DFT results

Ba2AgLiTe2F2 (P-4m2, #115) / M05 / calculated band-gap energy 3.89 eV
LaAlGeO5 (C2/c, #15), N replacing O (3-fold site), 1 out of 20 / HSE06 hybrid DFT (remark: doubtful: it includes the strain energy of another functional's geometry) / energy of substitution 5.47 eV